Calculated properties

Compound  Symmetry  Theory  Result
rhombohedral La2Fe2Co15  R-3m  r2SCAN meta-GGA  lanthanum site moment -0.28 Bohr magnetons; iron site moment 2.94 Bohr magnetons
rhombohedral CaCd2NpO6  R3  r2SCAN meta-GGA  neptunium site moment 1.04 Bohr magnetons
tetragonal ordered Zr0.2Ti0.8Mn  P4/mmm  r2SCAN meta-GGA  zirconium site moment -0.66 Bohr magnetons
Ag2PuCl6  Pnnm  r2SCAN+U  silver site moment -0.03 Bohr magnetons; plutonium site moment 3.97 Bohr magnetons